DFT results

formula & system & theory & remark & E(neutral) − E(anion) with both at the neutral equilibrium geometry [eV] & adiabatic electron affinity (EA_a) [eV] \\
\hline
gaseous V(SMe)4 & name: tetrakis(methanethiolato)vanadium & B2GP-PLYP-D3(BJ)//ωB97X-D3(BJ) & not checked against measurements & 1.18 & 1.72 \\